## H/Ge(001)-(2×1), H-covered everywhere but the reaction site, reaction GeH3SiH3(g) → GeH2SiH3* + H* (dissociative adsorption) at the two atoms of one dimer (bare Ge and bare Ge), 2.56 nm² surface cell
transition-state theory on RPBE//r2SCAN+rVV10 results
remark: r2SCAN+rVV10 missed its lab check on barriers
log10 of the gas-surface reaction rate in s⁻¹ per free site at a reactant gas pressure of 1 Torr and 300 °C: -4.5
log10 of the gas-surface reaction rate in s⁻¹ per free site at a reactant gas pressure of 1 Torr and 400 °C: -3.6
log10 of the gas-surface reaction rate in s⁻¹ per free site at a reactant gas pressure of 1 Torr and 500 °C: -2.9